DFT (PBE) run on CIn₂Te in R3m, #160, neutral indium vacancy defect (3-fold site), 28-atom supercell finished: net magnetic moment of the simulation cell (spin only) = 2.926 μB, highest spin magnetic moment among all atomic sites = 0.388 μB
WC run on cubic perovskite potassium trifluoronickelate, oxygen substitutional on fluorine, 16.7% O-doped (remark: not the ground state; doubtful: the moment doesn't fit the electron count, so bands are partly filled on this k-mesh) finished: net magnetic moment of the simulation cell (spin only) = 3.713 μB, highest spin magnetic moment among all atomic sites = 1.344 μB
PBE+D3(BJ) run on Ni11Ge2Te4 in P4mm finished: density of states within about 0.4 eV of the Fermi energy = 0.652 states/eV per atom
DFT (PBE) run on chromatite (calcium chromate(VI)), (110) surface, slab thickness = 10.4 Å (remark: doubtful) finished: surface energy γ = 0.4 J/m²